DFT results

Crystal	Space group	System	Functional	Remark	Equilibrium activation energy Q for diffusion via Nb vacancies in the Nb-rich limit, measured from its lowest-energy site [eV]	Activation energy for Nb-vacancy-mediated diffusion at equilibrium under Si-rich conditions, referenced to the most stable site [eV]
NbSi2	P6222	Co impurity, element-rich limits at μ_i = μ_i(pure element) or where a vacancy formation energy reaches zero, other compounds neglected	optB86b-vdW on r2SCAN geometries	the same calculation in r2SCAN missed its lab check; this route is in doubt	9.37	6.31